{"compound": "CrRu2", "space_group": "P63/mmc", "system": "(10-10)-oriented surface, 7.1 Å thick", "method": "r2SCAN meta-GGA", "remark": "doubtful", "electron work function [eV]": 4.3}